{"formula": "beta-trisilicon tetranitride", "sg": "P6_3/m", "case": "H–Ti defect pair (H_{i}–Ti_{Si}), charge -1, Cs symmetry, local vibrational mode: the highest of 8, mainly a stretch of Ti-H", "xc": "r2SCAN meta-GGA", "kinetic energy distribution (KED) fraction for the H atom in the defect": 0.96, "angle between the c axis and the displacement of the defect H atom [deg]": 85}
{"formula": "monoclinic hafnium dioxide", "case": "interstitial H, charge +1, C1 symmetry, local vibrational mode: the highest of 2, mainly a stretch of O-H", "xc": "r2SCAN meta-GGA", "kinetic energy distribution (KED) fraction for the H atom in the defect": 0.94, "mode kinetic energy fraction on O at 0.98 Å from the defect's H": 0.06}
{"formula": "cubic yttrium(III) oxide", "sg": "Ia-3", "case": "H–Al defect pair (H_{i}–Al_{Y}), charge +1, C1 symmetry, local vibrational mode: the 4th highest of 6", "xc": "r2SCAN meta-GGA", "remark": "the structure may be metastable in r2SCAN; may lie within the host's longitudinal optical band", "mode KE fraction on one nearby O": 0.17, "kinetic energy distribution (KED) fraction for the Al atom in the defect": 0.15, "mode kinetic energy fraction on O at 1.83 Å from the defect's Al": 0.14, "mode kinetic energy fraction on O at 1.82 Å from the defect's Al": 0.07, "fractional contribution to the mode's kinetic energy from the larger contributor of 2 oxygen atoms 1.85 Å from the defect's aluminum": 0.06, "fractional contribution to the mode's kinetic energy from the smaller contributor of 2 oxygen atoms 1.85 Å from the defect's aluminum": 0.02}
{"formula": "diamond cubic elemental silicon", "case": "substitutional O atom, charge +1, C2v symmetry, local vibrational mode: the highest of 2, an asymmetric Si-O-Si stretch", "xc": "r2SCAN meta-GGA", "kinetic energy distribution (KED) fraction for the O atom in the defect": 0.77, "kinetic energy fraction of the mode localized on the larger contributor of the 2 Si neighbors at 1.71 Å from the defect O": 0.12, "kinetic energy fraction of the mode localized on the smaller contributor of the 2 Si neighbors at 1.71 Å from the defect O": 0.11, "tilt of the defect O atom's oscillation direction away from ⟨110⟩ [deg]": 0}